Calculated properties

Formula, Case, Functional, Remark, Result
Ti(N(CH3)2)4/SiH3N(CH3)2 thermal ALD of Ti5Si3 on Si/Ti-terminated Ti5Si3(0001), "doses: 10 Pa for 2 s then 100 Pa for 10 s, with 5 s purges", a mean-field microkinetic model on rev-vdW-DF2 (worse than guessing on published processes), "this model missed its lab check; the model has no sink for the precursor's carbon, so any that stays limits growth; no growth of Ti5Si3, with solid SiC favoured; that may be false, as this functional puts deposition too far uphill", net areal density of Si atoms added per cycle at 300 °C 0.00 atoms/nm²; net areal density of Ti atoms added per cycle at 300 °C 0.00 atoms/nm²
"thermal ALD of TiSi on Si-terminated TiSi(210) (axes b < c < a) from TiBr4, then SiH3N(CH3)2", "doses: 10 Pa for 2 s then 100 Pa for 10 s, with 5 s purges", a mean-field microkinetic model on RPBE//rev-vdW-DF2 (worse than guessing on published processes), "this model missed its lab check; some by-products' volatility is assumed; saturation is unsure, as dense layers rebuild the surface; no growth of TiSi; that may be false, as this functional puts deposition too far uphill; the amount may depend on the film's assumed reach", net areal density of Si atoms added per cycle at 400 °C 0.00 atoms/nm²; net areal density of Ti atoms added per cycle at 400 °C 0.00 atoms/nm²
"thermal ALD of TaSi2 on Si-terminated TaSi2(10-12) from TaH3Cp2, then SiH3N(CH3)2", "doses: 10 Pa for 2 s then 100 Pa for 10 s, with 5 s purges", a mean-field microkinetic model on optB88-vdW//rev-vdW-DF2 (worse than guessing on published processes), "this model missed its lab check; the model has no sink for the precursor's carbon, so any that stays limits growth; saturation is unsure, as dense layers rebuild the surface; no growth of TaSi2, with solid SiC favoured; that may be false, as this functional puts deposition too far uphill", net areal density of Si atoms added per cycle at 400 °C 0.00 atoms/nm²; net areal density of Ta atoms added per cycle at 400 °C 0.00 atoms/nm²
"thermal ALD of TiSi2 on Si/Ti-terminated C54-TiSi2(131) (axes a < b < c) from Ti(CH3)2Cp2, then SiHCl3, then H2", "doses: 10 Pa for 2 s then 100 Pa for 10 s then 100 Pa for 10 s, with 5 s purges", a mean-field microkinetic model on optB88-vdW//rev-vdW-DF2 (worse than guessing on published processes), "this model missed its lab check; the model has no sink for the precursor's carbon, so any that stays limits growth; some by-products' volatility is assumed; no growth of TiSi2, with solid SiC favoured; that may be false, as this functional puts deposition too far uphill", net areal density of Si atoms added per cycle at 200 °C 0.00 atoms/nm²; net areal density of Ti atoms added per cycle at 200 °C 0.00 atoms/nm²
"ZrSi2 by thermal ALD from ZrBr4 (first pulse), SiHCl3 (second pulse) and H2 (third pulse) on the Si-terminated ZrSi2(021) surface (axes c < a < b)", "doses: 10 Pa for 2 s then 100 Pa for 10 s then 100 Pa for 10 s, with 5 s purges", a mean-field microkinetic model on RPBE//rev-vdW-DF2 (worse than guessing on published processes), "this model missed its lab check; some by-products' volatility is assumed; saturation is unsure, as dense layers rebuild the surface; no growth of ZrSi2; that may be false, as this functional puts deposition too far uphill", net areal density of Si atoms added per cycle at 100 °C 0.00 atoms/nm²; net areal density of Zr atoms added per cycle at 100 °C 0.00 atoms/nm²; net areal density of Si atoms added per cycle at 200 °C 0.00 atoms/nm²; net areal density of Zr atoms added per cycle at 200 °C 0.00 atoms/nm²; net areal density of Si atoms added per cycle at 300 °C 0.00 atoms/nm²; net areal density of Zr atoms added per cycle at 300 °C 0.00 atoms/nm²